First-principles data

crystal & system & theory & remark & ¹⁷O quadrupolar coupling constant C_Q [MHz] \\
\hline
amorphous InGaZnO4 & O atom (bonded to 2 Ga and 1 Zn at 1.85 to 1.96 Å), defect-free, quenched sample 5 & r2SCAN with semicore states & such values missed their lab check; a learned potential made the glass & 5.92 \\